| compound | space group | case | method | remark | result |
|---|---|---|---|---|---|
| BaPdGeSi2 | I4mm | - | DFT-LDA | - | D(E) averaged from about 0.2 eV below to about 0.2 eV above EF 0.362 states/eV per atom |
| CaZn2GaAl | I-4m2 | (100) surface, 8.1 Å film | r2SCAN meta-GGA | doubtful | D(E) averaged from about 0.2 eV below to about 0.2 eV above EF 0.388 states/eV per atom |
| CaMgGa2Al (100) surface | I-4m2 | 6.4 Å thick film | r2SCAN meta-GGA | - | D(E) averaged from about 0.2 eV below to about 0.2 eV above EF 0.630 states/eV per atom |
| MnPt3Cu | Cmcm | - | r2SCAN meta-GGA | not the ground state | D(E) averaged from about 0.2 eV below to about 0.2 eV above EF 0.697 states/eV per atom; spin polarization near EF 14.82 %; largest atomic spin magnetic moment 4.054 μ_B |
| NbPt2 (100) surface | Immm | 7.0 Å thick film | r2SCAN meta-GGA | - | D(E) averaged from about 0.2 eV below to about 0.2 eV above EF 0.824 states/eV per atom |
| Ru4Pt3 | I4/mmm | - | r2SCAN meta-GGA | - | D(E) averaged from about 0.2 eV below to about 0.2 eV above EF 0.813 states/eV per atom |
| ZrNb3CN3 | P3m1 | - | r2SCAN meta-GGA | - | D(E) averaged from about 0.2 eV below to about 0.2 eV above EF 0.414 states/eV per atom |
| CaTaIr (101) surface | P4/nmm | 15.0 Å thick film | vdW-DF-C09 | - | D(E) averaged from about 0.2 eV below to about 0.2 eV above EF 0.811 states/eV per atom |
| MgTiZn | P4/nmm | - | r2SCAN meta-GGA | - | D(E) averaged from about 0.2 eV below to about 0.2 eV above EF 0.595 states/eV per atom |
| In8Sn3 (110) surface | C2/m | 13.0 Å thick film | WC | doubtful | D(E) averaged from about 0.2 eV below to about 0.2 eV above EF 0.450 states/eV per atom |
| VPtGa | I4mm | - | DFT (PBEsol) | - | D(E) averaged from about 0.2 eV below to about 0.2 eV above EF 0.818 states/eV per atom; average band velocity magnitude at EF 2.334 10⁵ m/s; shear modulus (VRH average) 83.03 GPa; Hill-averaged Young's modulus 219.2 GPa; elastic tensor component C11 356.4 GPa; elastic tensor component C12 94.95 GPa |
| L12 Pd3Cu (311) surface | - | 11.5 Å thick film | DFT (PBEsol) | doubtful | D(E) averaged from about 0.2 eV below to about 0.2 eV above EF 1.093 states/eV per atom |
| SrMoF6 (110) surface | I4/m | 4.3 Å thick film | DFT (PBEsol) | doubtful: the average over energy may be far from the value at the Fermi level itself, and can even change the other way | D(E) averaged from about 0.2 eV below to about 0.2 eV above EF 0.703 states/eV per atom |
| Au2GaTe3 | Cc | (010) surface, 19.7 Å film | r2SCAN meta-GGA | - | D(E) averaged from about 0.2 eV below to about 0.2 eV above EF 0.447 states/eV per atom |
| In3Ga2Sn2 | C2/m | (100) surface, 5.1 Å film | PBEsol+D3(BJ) | - | D(E) averaged from about 0.2 eV below to about 0.2 eV above EF 0.514 states/eV per atom |
| Si2C (100) surface | I-4m2 | 8.1 Å thick film | r2SCAN+rVV10 | - | D(E) averaged from about 0.2 eV below to about 0.2 eV above EF 0.158 states/eV per atom |
| Mn4AlC2As | P-6m2 | - | HSE06 hybrid DFT | - | D(E) averaged from about 0.2 eV below to about 0.2 eV above EF 0.307 states/eV per atom; spin polarization near EF -5.08 %; largest atomic spin magnetic moment 2.784 μ_B |
| MgTaRu2 | Fm-3m | (110) surface, 6.6 Å film | r2SCAN meta-GGA | - | D(E) averaged from about 0.2 eV below to about 0.2 eV above EF 0.709 states/eV per atom |
| Ir3PtAl4 | P4/mmm | (110) surface, 6.2 Å film | DFT (PBEsol) | - | D(E) averaged from about 0.2 eV below to about 0.2 eV above EF 0.641 states/eV per atom |
| β-MoNi4 | - | - | rev-vdW-DF2 | - | D(E) averaged from about 0.2 eV below to about 0.2 eV above EF 1.031 states/eV per atom |
| Y3Pd3Ag2 (10-11) surface | P6_3/mcm | 4.4 Å thick film | r2SCAN meta-GGA | - | D(E) averaged from about 0.2 eV below to about 0.2 eV above EF 0.551 states/eV per atom |
| WMoGeSi3 (010) surface | Cmcm | 11.9 Å thick film | DFT (PBEsol) | - | D(E) averaged from about 0.2 eV below to about 0.2 eV above EF 0.483 states/eV per atom |
| V5Se4 (110) surface | I4/m | 19.5 Å thick film | DFT-LDA | - | D(E) averaged from about 0.2 eV below to about 0.2 eV above EF 0.825 states/eV per atom |
| Ta5Co (100) surface | C2/m | 19.2 Å thick film | HSE12s | doubtful: the cells may be in different spin or electronic states, so their differences needn't come from the stated change | D(E) averaged from about 0.2 eV below to about 0.2 eV above EF 0.650 states/eV per atom |
| NbAu2 | P6/mmm | (10-10) surface, 12.0 Å film | HSEsol+SOC | - | D(E) averaged from about 0.2 eV below to about 0.2 eV above EF 0.562 states/eV per atom |
| Mg5Ga2 (001) surface | C2/c | 9.1 Å thick film | r2SCAN meta-GGA | - | D(E) averaged from about 0.2 eV below to about 0.2 eV above EF 0.329 states/eV per atom |
| Pd3CuIn2 (110) surface | P4/mmm | 9.2 Å thick film | r2SCAN meta-GGA | - | D(E) averaged from about 0.2 eV below to about 0.2 eV above EF 0.423 states/eV per atom |
| La3AgAl3Ge2 (10-10) surface | P-62m | 6.3 Å thick film | DFT (PBEsol) | - | D(E) averaged from about 0.2 eV below to about 0.2 eV above EF 0.417 states/eV per atom |
| In2Te (0001) surface | P-3m1 | 22.1 Å thick film | HSE06 hybrid DFT | - | D(E) averaged from about 0.2 eV below to about 0.2 eV above EF 0.276 states/eV per atom |
| Pt4Cu5Al | P-1 | - | HSE06 hybrid DFT | - | D(E) averaged from about 0.2 eV below to about 0.2 eV above EF 0.233 states/eV per atom |
| AgCu3 | R-3m | (11-20) surface, 4.0 Å film | DFT (PBEsol) | - | D(E) averaged from about 0.2 eV below to about 0.2 eV above EF 0.347 states/eV per atom |
| RuWO5 | Pmma | (110) surface, 6.7 Å film | DFT (PBEsol) | - | D(E) averaged from about 0.2 eV below to about 0.2 eV above EF 0.375 states/eV per atom |